Computed values

formula	space group	system	functional	remark	isotropic component of the phosphorus-31 hyperfine tensor [MHz]	³¹P anisotropic hyperfine coupling constant b (A∥ = a + 2b) [MHz]
zinc-blende GaP	F-43m	Zn on Ga's site next to Zn on Ga's site, charge -1, spin 1/2, about C2v symmetry, nucleus: P with 4 Ga at 2.36 to 2.38 Å, 7.7 Å from the atom with the most spin, mean of 2 alike	DD-PBE0 on HSE06 geometries	probably depends on the cell's size; the isotropic part lacks core polarization	7.85	11.0